Compound & Case & Theory & Remark & IR band strength lost per cell, taken as that of one line with the same peak amplitude [km/mol] \\
\hline
alpha-cristobalite SiO$_{2}$ (101) surface carrying 4.9 × 10¹⁴ single silanols/cm² & loss peak (mostly the O-H stretch of OH bonded to Hf; the lower in wavenumber of 2 such) in the infrared difference spectrum (after less before, reacting groups only, field normal to the surface, 20 cm-1 line width) of the step Hf-O-H* + SiMe3(NMe2) → Hf-O-SiMe3* + HNMe2 (earlier: HfCl4 binds at O-H and loses Cl as HCl, then H2O replaces the grafted group's Cl with OH, releasing HCl (three times)), computational cell 1.6 nm² in area & r2SCAN+rVV10 & not checked against measurements; the product may have lower forms & 7.9 \\